Calculated properties

[GGA-PBEsol] monoclinic HfO2, migration of the tantalum interstitial, path: the lowest for long-range travel along one line, charge +2 (remark: a rival form or path lies close; the supercell may bias an open shell's anisotropy; not checked against measurements): dE_m/dε for in-plane biaxial strain, (001) plane (ε > 0 in tension) = -154 meV/%, strain derivative of the migration barrier for uniaxial stress along [100] (tensile strain positive) = 22 meV/%
[HSE06] monoclinic HfZrO4 in Pc, migration of the manganese interstitial, an ordered alloy, path: the lowest for long-range travel along one line, charge 0 (remark: a change of spin could lower the barrier; a rival form or path lies close; the supercell may bias an open shell's anisotropy; not checked against measurements): dE_m/dε for in-plane biaxial strain, (001) plane (ε > 0 in tension) = -159 meV/%, strain derivative of the migration barrier for uniaxial stress along [100] (tensile strain positive) = -54 meV/%
[HSE06] 4H-SiC in P6_3mc, gallium–vacancy pair moving on the silicon sublattice, path: the lowest for long-range travel within one plane, charge -1 (remark: a rival form or path lies close; the pair may not be bound; the supercell may bias an open shell's anisotropy; not checked against measurements): dE_m/dε for in-plane biaxial strain, (001) plane (ε > 0 in tension) = -321 meV/%, minimum strain derivative of the migration barrier over orientations, uniaxial stress along [100] (tensile strain positive) = -192 meV/%, maximum strain derivative of the migration barrier over orientations, uniaxial stress along [100] (tensile strain positive) = -21 meV/%
[GGA-PBEsol] bixbyite In2O3, migration of the iron interstitial, path: the lowest for long-range travel, charge +2 (remark: a rival form or path lies close; the supercell may bias an open shell's anisotropy; not checked against measurements): lowest slope of migration energy vs. tensile biaxial strain in the (001) plane among hop orientations = -64 meV/%, highest slope of migration energy vs. tensile biaxial strain in the (001) plane among hop orientations = -35 meV/%, minimum strain derivative of the migration barrier over orientations, uniaxial stress along [110] (tensile strain positive) = -48 meV/%, maximum strain derivative of the migration barrier over orientations, uniaxial stress along [110] (tensile strain positive) = 4 meV/%
[HSE06] monoclinic ZrO2, migration of the manganese interstitial, path: the lowest for long-range travel along one line, charge +3 (remark: a rival form or path lies close; the supercell may bias an open shell's anisotropy; not checked against measurements): dE_m/dε for in-plane biaxial strain, (001) plane (ε > 0 in tension) = 18 meV/%, strain derivative of the migration barrier for uniaxial stress along [100] (tensile strain positive) = 61 meV/%
[r²SCAN] wurtzite AlN in P63mc, Cr migration by the interstitial mechanism, path: the lowest for long-range travel within one plane, charge 0 (remark: a change of spin could lower the barrier; the supercell may bias an open shell's anisotropy; not checked against measurements): dE_m/dε for in-plane biaxial strain, (001) plane (ε > 0 in tension) = 36 meV/%, minimum strain derivative of the migration barrier over orientations, uniaxial stress along [100] (tensile strain positive) = -4 meV/%, maximum strain derivative of the migration barrier over orientations, uniaxial stress along [100] (tensile strain positive) = 45 meV/%
[HSE06] hexagonal La2O3, migration of the ruthenium interstitial, path: the lowest for long-range travel within one plane, charge +1 (remark: the supercell may bias an open shell's anisotropy; not checked against measurements): dE_m/dε for in-plane biaxial strain, (001) plane (ε > 0 in tension) = -61 meV/%, minimum strain derivative of the migration barrier over orientations, uniaxial stress along [100] (tensile strain positive) = -68 meV/%, maximum strain derivative of the migration barrier over orientations, uniaxial stress along [100] (tensile strain positive) = 32 meV/%
[HSE06] ZnO, migration of the chromium interstitial, path: the lowest for long-range travel within one plane, charge +3 (remark: the supercell may bias an open shell's anisotropy; not checked against measurements): dE_m/dε for in-plane biaxial strain, (001) plane (ε > 0 in tension) = -8 meV/%, minimum strain derivative of the migration barrier over orientations, uniaxial stress along [100] (tensile strain positive) = -40 meV/%, maximum strain derivative of the migration barrier over orientations, uniaxial stress along [100] (tensile strain positive) = 23 meV/%
[GGA-PBEsol] α-Al2O3 in R-3c, Ru migration by the interstitial mechanism, path: the lowest for long-range travel within one plane, charge +1 (remark: a rival form or path lies close; the supercell may bias an open shell's anisotropy; not checked against measurements): dE_m/dε for in-plane biaxial strain, (001) plane (ε > 0 in tension) = -20 meV/%, minimum strain derivative of the migration barrier over orientations, uniaxial stress along [100] (tensile strain positive) = -65 meV/%, maximum strain derivative of the migration barrier over orientations, uniaxial stress along [100] (tensile strain positive) = 37 meV/%
[GGA-PBEsol] sinoite (Si2N2O), migration of the titanium interstitial, path: the lowest for long-range travel along one line, charge +2 (remark: a rival form or path lies close; the supercell may bias an open shell's anisotropy; not checked against measurements): dE_m/dε for in-plane biaxial strain, (001) plane (ε > 0 in tension) = -121 meV/%, strain derivative of the migration barrier for uniaxial stress along [100] (tensile strain positive) = 0 meV/%